B2 cobalt monoaluminide, biaxially strained by +3% in the (111) plane, cell otherwise fixed by MS2 → electronic DOS in a window of about ±0.2 eV centered on the Fermi energy 0.445 states/eV per atom, average band velocity magnitude at E_F 2.480 10⁵ m/s, strain energy per atom 27.78 meV per atom, average of the two in-plane principal stresses (tension taken as positive) 13.03 GPa
elemental silver, [110] axis strained by +2%, remaining dimensions unchanged by HSE12s → electronic DOS in a window of about ±0.2 eV centered on the Fermi energy 0.238 states/eV per atom, average band velocity magnitude at E_F 16.08 10⁵ m/s
hexagonal Hf4AlAsN2 (space group No. 187) by SCAN → electronic DOS in a window of about ±0.2 eV centered on the Fermi energy 0.306 states/eV per atom
tetragonal Ti2NiGa (space group No. 123), at the lattice parameters of Sc2NiGa by r2SCAN meta-GGA → electronic DOS in a window of about ±0.2 eV centered on the Fermi energy 0.821 states/eV per atom, average band velocity magnitude at E_F 2.492 10⁵ m/s, spin polarization P close to the Fermi level 14.53 %, largest atomic spin magnetic moment 0.739 μ_B, Drude ħω_p (rms average over x, y and z) 3.314 eV, ħω_p,ab 3.579 eV
orthorhombic TaTiRu3 (space group No. 63) by rev-vdW-DF2 → electronic DOS in a window of about ±0.2 eV centered on the Fermi energy 0.473 states/eV per atom
MgScAu2 (space group Fm-3m) by rSCAN → electronic DOS in a window of about ±0.2 eV centered on the Fermi energy 0.473 states/eV per atom, average band velocity magnitude at E_F 8.104 10⁵ m/s
TaWC (space group Cm) by HISS → electronic DOS in a window of about ±0.2 eV centered on the Fermi energy 0.270 states/eV per atom
BaCuGe3 (space group I4mm) by r2SCAN meta-GGA → electronic DOS in a window of about ±0.2 eV centered on the Fermi energy 0.197 states/eV per atom
BaSrCaFeO5 (space group Imm2) by HSE06 hybrid DFT (remark: doubtful: the cell isn't fully relaxed) → electronic DOS in a window of about ±0.2 eV centered on the Fermi energy 0.221 states/eV per atom, spin polarization P close to the Fermi level 100 %, largest atomic spin magnetic moment 3.609 μ_B
trigonal Ga3AlN3P (space group No. 156) by r2SCAN meta-GGA → electronic DOS in a window of about ±0.2 eV centered on the Fermi energy 0.051 states/eV per atom
monoclinic Y2CoSn3 (space group No. 8) by N12 → electronic DOS in a window of about ±0.2 eV centered on the Fermi energy 0.612 states/eV per atom
tetragonal CaZn2GaAl (space group No. 119) by HSE06 hybrid DFT → electronic DOS in a window of about ±0.2 eV centered on the Fermi energy 0.249 states/eV per atom
tetragonal ZrV5Sn2 (space group No. 115) by optB88-vdW → electronic DOS in a window of about ±0.2 eV centered on the Fermi energy 1.170 states/eV per atom
B19 MoIr, uniaxially strained by -1% along [001] by DFT (PBEsol) → electronic DOS in a window of about ±0.2 eV centered on the Fermi energy 0.660 states/eV per atom, average band velocity magnitude at E_F 5.837 10⁵ m/s, strain energy per atom 2.457 meV per atom, tension-positive uniaxial stress -5.318 GPa
tetragonal CaPdNiP2 (space group No. 119), uniaxially strained by +1.2% along [001] by rSCAN → electronic DOS in a window of about ±0.2 eV centered on the Fermi energy 0.430 states/eV per atom
B2 AuMg (space group Pm-3m), +1.5% biaxial strain in the (001) plane by AM05 → electronic DOS in a window of about ±0.2 eV centered on the Fermi energy 0.284 states/eV per atom, average band velocity magnitude at E_F 13.37 10⁵ m/s
CoB (space group Cmcm) by HISS → electronic DOS in a window of about ±0.2 eV centered on the Fermi energy 0.158 states/eV per atom, average band velocity magnitude at E_F 4.773 10⁵ m/s
tetragonal SrPdAuSi2 (space group No. 119), uniaxially strained by +2.4% along [110] by r2SCAN meta-GGA → electronic DOS in a window of about ±0.2 eV centered on the Fermi energy 0.408 states/eV per atom, strain energy per atom 2.667 meV per atom, tension-positive uniaxial stress 1.852 GPa
cubic TaTiW2 (space group No. 225) by rSCAN → electronic DOS in a window of about ±0.2 eV centered on the Fermi energy 1.144 states/eV per atom, average band velocity magnitude at E_F 5.470 10⁵ m/s
tetragonal HfZrCu2 (space group No. 99) by r2SCAN meta-GGA → electronic DOS in a window of about ±0.2 eV centered on the Fermi energy 0.542 states/eV per atom, average band velocity magnitude at E_F 4.771 10⁵ m/s, Drude ħω_p (rms average over x, y and z) 4.809 eV, ħω_p,ab 5.148 eV, unscreened plasma frequency along c 4.046 eV, product of resistivity and electron mean free path, averaged over directions 11.32 10⁻¹⁶ Ω m²
tetragonal TaMo4 (space group No. 87), +1.2% equibiaxial strain in (001) by DFT-LDA → electronic DOS in a window of about ±0.2 eV centered on the Fermi energy 0.507 states/eV per atom
SrLaZn3In (space group P3m1) by PBEsol+SOC → electronic DOS in a window of about ±0.2 eV centered on the Fermi energy 0.742 states/eV per atom
hexagonal Ti6BAs2 (space group No. 189) by DFT-LDA → electronic DOS in a window of about ±0.2 eV centered on the Fermi energy 0.405 states/eV per atom
tetragonal LaIr2B2N (space group No. 139) by r2SCAN meta-GGA → electronic DOS in a window of about ±0.2 eV centered on the Fermi energy 0.164 states/eV per atom, Drude ħω_p (rms average over x, y and z) 3.644 eV, ħω_p,ab 3.547 eV, unscreened plasma frequency along c 3.832 eV, product of resistivity and electron mean free path, averaged over directions 25.60 10⁻¹⁶ Ω m², in-plane ρλ product 26.64 10⁻¹⁶ Ω m²
orthorhombic MgTi2Ta (space group No. 65), at the lattice parameters of MgSc2Ta by DFT (PBEsol) → electronic DOS in a window of about ±0.2 eV centered on the Fermi energy 0.916 states/eV per atom, average band velocity magnitude at E_F 2.285 10⁵ m/s, Drude ħω_p (rms average over x, y and z) 3.087 eV, product of resistivity and electron mean free path, averaged over directions 15.88 10⁻¹⁶ Ω m²
orthorhombic Nb3Mo5 (space group No. 69) by HSE06 hybrid DFT → electronic DOS in a window of about ±0.2 eV centered on the Fermi energy 0.378 states/eV per atom
tetragonal BaAuSn3 (space group No. 107) by HSE06 hybrid DFT → electronic DOS in a window of about ±0.2 eV centered on the Fermi energy 0.205 states/eV per atom
rhombohedral germanium(IV) selenide (space group No. 166), at the lattice parameters of HfSe2 by r2SCAN+D3(BJ) → electronic DOS in a window of about ±0.2 eV centered on the Fermi energy 0.244 states/eV per atom, average band velocity magnitude at E_F 2.355 10⁵ m/s
orthorhombic Sn3PbSi2 (space group No. 44), +3.6% equibiaxial strain in (100) by DFT (PBEsol) → electronic DOS in a window of about ±0.2 eV centered on the Fermi energy 0.185 states/eV per atom, strain energy per atom 19.00 meV per atom, average of the two in-plane principal stresses (tension taken as positive) 2.516 GPa
tetragonal FeCo2Pd (space group No. 99) by vdW-DF-cx → electronic DOS in a window of about ±0.2 eV centered on the Fermi energy 0.822 states/eV per atom, average band velocity magnitude at E_F 3.518 10⁵ m/s, spin polarization P close to the Fermi level -58.77 %, largest atomic spin magnetic moment 2.720 μ_B
cubic Cu2Ge (space group No. 225) by WC → electronic DOS in a window of about ±0.2 eV centered on the Fermi energy 0.381 states/eV per atom, average band velocity magnitude at E_F 10.38 10⁵ m/s
monoclinic Ta5W (space group No. 12) by r2SCAN meta-GGA → electronic DOS in a window of about ±0.2 eV centered on the Fermi energy 1.063 states/eV per atom